{"formula": "monoclinic ZrO2", "sg": "No. 14", "case": "substitutional silicon on the zirconium site complexed with a native oxygen interstitial, charge +1, at a 3-fold site of O, C1 symmetry, local vibrational mode: the only one, mainly a stretch of O-O", "xc": "r²SCAN", "fraction of the mode's kinetic energy localized on the defect's O atom": 0.49, "fraction of the mode's kinetic energy on one O atom 1.35 Å from the defect O atom": 0.49}
{"formula": "α-quartz SiO2", "sg": "No. 154", "case": "substitutional aluminum on the silicon site complexed with substitutional fluorine on the oxygen site, in its lowest form at each charge", "xc": "HSE", "remark": "the pair may not be bound; energies and stresses disagree on it; not checked against measurements", "relaxation volume in charge state -2 with the Fermi level at the valence band maximum [Å^3]": 12.7, "relaxation volume for q = -2, E_F at the CBM [Å^3]": -20.9}